r2SCAN ΔSCF gives a hydroxyl's O at interstitial H (charge +1) in amorphous In-Ga-Zn-O (In:Ga:Zn = 1:4:1) (remark: a learned potential made the glass; some sites include a lasting rearrangement of the glass) a scatter (1σ) of the core-level O 1s binding-energy shift (over 32 sites) of 0.36 eV.